Simulation summary

We ran DD-PBE0 on HSE06 geometries on the F_O–Mg_Al pair in theta-alumina (charge +1, spin 1/2, on the O site with 3 Al at a mean 1.83 Å and the Al site with 6 O at a mean 1.93 Å, about C1 symmetry, nucleus: Mg with 5 O at 1.93 to 2.10 Å and 1 F at 2.13 Å, part of the defect, 2.1 Å from the atom with the most spin) (remark: HSE06, which gave the structure, may spread the hole too far; the isotropic part lacks core polarization) and found that its isotropic part of the ²⁵Mg hyperfine tensor is 2.06 MHz and its anisotropic ²⁵Mg hyperfine coupling constant b (A∥ = a + 2b) is -0.29 MHz. When the Fe_Ga–Mg_Ga pair in β-gallium oxide (charge -1, spin 5/2, on the Ga site with 6 O at a mean 2.00 Å and the Ga site with 6 O at a mean 2.00 Å, about C1 symmetry, nucleus: Mg with 6 O at 2.00 to 2.14 Å, part of the defect, 3.01 Å from the atom with the most spin) is calculated with r2SCAN on HSE06 geometries (remark: the isotropic part lacks core polarization), the isotropic part of the ²⁵Mg hyperfine tensor is -0.29 MHz and the anisotropic ²⁵Mg hyperfine coupling constant b (A∥ = a + 2b) is -0.17 MHz. When the C_N–Mg_Al pair in wurtzite aluminum nitride (charge +1, spin 1/2, about C1 symmetry, nucleus: Mg with 3 N at 1.99 to 2.05 Å and 1 C at 2.37 Å, part of the defect, 2.37 Å from the atom with the most spin) is calculated with r2SCAN on HSE06 geometries (remark: this charge is never the stable one; the isotropic part lacks core polarization), the isotropic part of the ²⁵Mg hyperfine tensor is -4.26 MHz and the anisotropic ²⁵Mg hyperfine coupling constant b (A∥ = a + 2b) is -1.58 MHz. We ran PBEsol on HSE06 geometries on the Mg_Si–Si_N pair in beta-silicon nitride (charge -2, spin 1/2, on the N site with 3 Si at a mean 1.74 Å, about Cs symmetry, nucleus: Mg with 4 N at 1.89 to 2.29 Å and 1 Si at 2.46 Å, part of the defect, 2.46 Å from the atom with the most spin) (remark: the isotropic part lacks core polarization) and found that its isotropic part of the ²⁵Mg hyperfine tensor is -8.69 MHz and its anisotropic ²⁵Mg hyperfine coupling constant b (A∥ = a + 2b) is -2.26 MHz. We ran HSE06 on the F_O–H_i pair in cubic magnesium oxide (MgO) (Fm-3m, No. 225) (charge +1, spin 1/2, about C3v symmetry, nucleus: Mg with 1 H at 1.90 Å and 5 O at 1.99 to 2.16 Å, 1.9 Å from the atom with the most spin, mean of 3 alike) (remark: this charge is never the stable one; the isotropic part lacks core polarization) and found that its isotropic part of the ²⁵Mg hyperfine tensor is 0.03 MHz and its anisotropic ²⁵Mg hyperfine coupling constant b (A∥ = a + 2b) is -0.91 MHz. We ran HSE06 on the B_Ga–Mg_Ga pair in α-gallium nitride (charge 0, spin 1/2, about C1 symmetry, nucleus: Mg with 4 N at 2.03 to 2.13 Å, part of the defect, 3.81 Å from the atom with the most spin) (remark: the isotropic part lacks core polarization) and found that its isotropic part of the ²⁵Mg hyperfine tensor is 0.00 MHz and its anisotropic ²⁵Mg hyperfine coupling constant b (A∥ = a + 2b) is -0.08 MHz. We ran DD-PBE0 on HSE06 geometries on the Mg_Si defect in β-silicon carbide (3C polytype, charge -1, spin 1/2, about C3v symmetry, nucleus: Mg with 4 C at 2.06 to 2.20 Å, part of the defect, 2.2 Å from the atom with the most spin) (remark: the isotropic part lacks core polarization) and found that its isotropic part of the ²⁵Mg hyperfine tensor is 6.16 MHz and its anisotropic ²⁵Mg hyperfine coupling constant b (A∥ = a + 2b) is -3.14 MHz. We ran r2SCAN on HSE06 geometries on the Mg_Zr–Ta_Zr pair in monoclinic zirconia (charge 0, spin 1/2, about C1 symmetry, nucleus: Mg with 6 O at 2.08 to 2.24 Å, part of the defect, 2.18 Å from the atom with the most spin) (remark: this charge is never the stable one; the isotropic part lacks core polarization) and found that its isotropic part of the ²⁵Mg hyperfine tensor is 2.13 MHz and its anisotropic ²⁵Mg hyperfine coupling constant b (A∥ = a + 2b) is -0.21 MHz.